compound	space group	case	experimental value	theory	remark	surface energy [J/m2]
intermetallic Ta₂NbCo₉(0001) surface	P3̄m1	12.6-Å-thick slab	-	PET-OMat-S (machine-learned potential)	-	2.41
ordered InP₀.₆As₀.₄(100) surface	Imm2	8.6-Å-thick slab	-	GGA-PBE	-	0.52
ScZnAlO₄ (scandium zinc aluminum oxide)	R3m	(112̄0) surface, 6.4-Å-thick slab	-	GGA-PBE	doubtful: it includes the strain energy of another functional's geometry	1.04
Ti	P6/mmm	(11-20) surface, 4.5 Å film	Ti (P63/mmc): mean surface energy = 1.7 J/m²	PW91	-	2.02
hexagonal tungsten disilicide(0001) surface	P6₂22	8.9-Å-thick slab	-	PW91	doubtful: it includes the strain energy of another functional's geometry	1.87
PtNiSi₂ (platinum nickel silicide)	Pmc2₁	(010) surface, 11.7-Å-thick slab	-	DFT-LDA	-	2.61
ordered Cd₀.₅Hg₀.₅Se(112̄0) surface	P3m1	8.8-Å-thick slab	-	DFT-LDA	doubtful: it includes the strain energy of another functional's geometry	0.30
Ti₂NBr(112̄0) surface	P6̄m2	9.3-Å-thick slab	-	MACE-MPA-0 (machine-learned potential)	-	0.39
orthorhombic silver sulfate(010) surface	-	14.2-Å-thick slab	-	GGA-PBEsol	-	0.24
CdZn2S2Se	P3m1	(11-20) surface, 7.9 Å film	-	Stillinger-Weber (force field)	-	0.94
Ga	Cmce	(010) surface, 3.9 Å film	Ga (Cmce): mean surface energy = 0.77 J/m² (293 K)	GGA-PBE	-	0.57
δ′-niobium nitride(101̄0) surface	P6₃/mmc	10.3-Å-thick slab	-	GGA-PBEsol	doubtful: it includes the strain energy of another functional's geometry	2.59
ordered Mg₀.₅Zn₀.₅O(110) surface	P4/mmm	6.3-Å-thick slab	-	GGA-PBE	doubtful: it includes the strain energy of another functional's geometry	0.55
intermetallic NiMn(101̄0) surface	R3̄m	4.9-Å-thick slab	-	GGA-PBEsol	doubtful	3.14
ordered CoGe₀.₅Si₀.₅(100) surface	P2₁	8.9-Å-thick slab	-	r2SCAN meta-GGA	doubtful: it includes the strain energy of another functional's geometry	1.59
CuPt-ordered InAlP2	R3m	(11-20) surface, 8.0 Å film	-	PW91	doubtful: it includes the strain energy of another functional's geometry	0.70